Simulation summary

Compound	Case	Functional	Remark	(+3/+2) charge transition level above the VBM of amorphous InGa3Zn2O8 [eV]
near-interface N_O in an a-Al2O3/a-InGa3Zn2O8 stack	d_int = 0.2 Å (in a-InGa3Zn2O8, from interface #1)	TASK	one site in one model; a nearby site is lower; a lower state of another sort isn't counted; includes a wider rearrangement of the stack; the same calculation in HSE06 missed its lab check	1.37